* hydroxylated monoclinic HfO2(-111), with 2.3 terminal OH and 2.3 bridging OH per nm², I atom (bonded to Si; one of 2 alike) of intact adsorbed SiI4, coverage 0.76 per nm²: r2SCAN+rVV10 (remark: partly dissociated, with a bond stretched by over 18%; at best metastable, as a reacted form is lower) internuclear distance of the iodine-silicon bond 2.47 Å, z coordinate relative to the highest non-hydrogen atom of the slab without adsorbate 2.5 Å